DFT results

When a Fm-3m PtSn<sub>2</sub>(110)/F-43m ZnS(110) stack is calculated with r²SCAN+rVV10 with HSE06 band edges (remark: this method failed a lab check: a barrier's change between two metals on one substrate), the electron barrier height is 1.81 eV and the hole barrier height is 1.60 eV. We ran r²SCAN+rVV10 on Amm2 BaTiO<sub>3</sub>(100)/Fm-3m SnF<sub>3</sub>(100) and found that its smallest cross-interface atomic separation is 2.01 angstrom. When ZrO<sub>2</sub> with a Ta<sub>3</sub>Ca metal gate is calculated with r2SCAN meta-GGA (remark: a learned potential made the glass), the work function of the separated electrode is 2.935 eV and the W<sub>sep</sub> (unrelaxed) is 3.447 J/m^2. When the Ni<sub>2</sub>In<sub>3</sub>–ZnO(10-10) interface is calculated with r2SCAN meta-GGA, the specific interfacial energy is 1.14 J/m^2. When an I4/mmm NbGa<sub>3</sub>(001)/P-4m2 Ga<sub>2</sub>AsP(100) [zincblende (110)] stack is calculated with r²SCAN+rVV10 with HSE06 band edges (remark: this method failed a lab check: a barrier's change between two metals on one substrate), the electron barrier height is 1.06 eV and the hole barrier height is 0.70 eV. When the Ti<sub>5</sub>Si<sub>3</sub>–Si(001) interface, with Sr segregated at the interface is calculated with r²SCAN with HSE06 band edges (remark: this method failed its lab check), the electron barrier height is 0.19 eV and the hole barrier height is 0.93 eV. We ran dielectric-dependent PBE0 on amorphous Ta0.7Al0.3O2.2 on GaN (remark: a learned potential made the glass) and found that its calculated E<sub>g</sub>,ins is 6.084 eV. We ran r²SCAN+rVV10 on Rh(111) on TaSi2(0001) (C40 structure) and found that its separation between the metal and substrate slabs is 1.98 angstrom.